First-principles data

compound  system  method  remark  log10 of the zero-point-corrected reverse rate per second (at 125 °C)  log10 of the zero-point-corrected reverse rate per second (at 400 °C)
a regular Si-O bond near the interface of SiO2 on relaxed Si0.25Ge0.75(001)  0.4 Å into the Si0.25Ge0.75 from interface 1, total charge 0, reaction: Si-O + H2 → Si-H + H-O  RPBE + transition-state theory with a kT/h prefactor  one path at one site in one model; the products have a lower arrangement; not checked against measurements  5.6  8.8
vacant O site near the interface of La-doped HfO$_2$/SiO$_2$ on Si(001)  4.8 Å into the amorphous HfO2 from interface 2, the first interface of SiO2 with HfO2, total charge 0, reaction: the O vacancy + H2 → 2 H on its cations  HSE06 + transition-state theory with a kT/h prefactor  one path at one site in one model; not checked against measurements  -16.7  -4.4
SiO$_2$ layer on Si$_{0.75}$Ge$_{0.25}$(001) strained to match silicon in-plane  Si dangling bond (backed by two Si and one Ge, a model of the Pb1 centre) near the interface, 1.0 Å into the Si0.75Ge0.25 from interface 1, total charge 0, reaction: Si-H + NH3 → Si-NH2 + H2  HISS + transition-state theory with a kT/h prefactor  one path at one site in one model; the bonds that change differ from those named; an end point may not be fully relaxed; not checked against measurements  -11.9  -1.5